- orthorhombic Pb₂SbVO₆ in Amm2: HSE06 net magnetic moment 0.20 μB per atom
- HfSTe, sheet, +0.5% biaxial strain in its plane: MS2 energy relative to the unstrained cell 0.025 meV/atom, mean in-plane stress, positive in tension 0.354 N/m
- monoclinic Pt₃PdGe₂Si₂ in Pm, +0.8% [100] uniaxial strain: PET-OMAD-S (machine-learned potential) energy relative to the unstrained cell 0.364 meV/atom, uniaxial stress, positive in tension 0.941 GPa
- trigonal Cd₂SSe in P3m1, -0.75% [0001] uniaxial strain: PET-OMAD-S (machine-learned potential) lowest optical phonon at the zone centre (negative if imaginary) 35.81 cm⁻¹
- tetragonal HfZrGe₂S₈ in P422: PBEsol calculated band gap 0.00 eV
- tetragonal HfZrC₂ in P4/mmm, -4.5% [100] uniaxial strain: PBE lowest optical phonon at the zone centre (negative if imaginary) 177.9 cm⁻¹
- orthorhombic CoNiGeSi in Pmm2, -1.2% equibiaxial strain in (010): PET-OMat-S (machine-learned potential) (remark: doubtful: it relaxed to a cell whose proportions differ from the given one's by over 8%) energy relative to the unstrained cell 1.945 meV/atom, mean in-plane stress, positive in tension -2.019 GPa
- cubic CoTi in Pm3̄m, lattice parameters set to CoAl values: PBEsol (remark: without LO-TO splitting) highest zone-center phonon frequency 284 cm⁻¹
- monoclinic VMoSe₅ in Pm, at 2.5 GPa: PBE (remark: doubtful: the cells may differ in a second way, such as a distortion that only some of them made, so their differences needn't come from the stated change) density of states within about 0.4 eV of the Fermi level 0.622 states/eV per atom
- tetragonal InGaScN₃ in I4mm: HSE03 calculated band gap 0.99 eV
- Sn2GeSi5 in Cm, -2% uniaxial strain along [100]: PBEsol volume 23.4 Å³ per atom
- GaAl2Sb2As in Imm2: r2SCAN calculated smallest direct gap 0.924 eV